Simulation summary

Compound  Case  Functional  Remark  Result
gaseous GeH(OH)2  name: hydridodihydroxogermanium  binary-encounter-Bethe (BEB) theory on Hartree-Fock orbitals with an ωB97M-V threshold  this method missed its lab check  σ$_{max}$ (total electron-impact ionization) 6.89 Å²
gaseous ReO2F3  name: trifluorodioxorhenium  binary-encounter-Bethe (BEB) theory on G0W0 levels//ωB97X-D3(BJ)  not checked against measurements  σ$_{max}$ (total electron-impact ionization) 10.3 Å²; E(σ$_{max}$) for electron-impact ionization 110 eV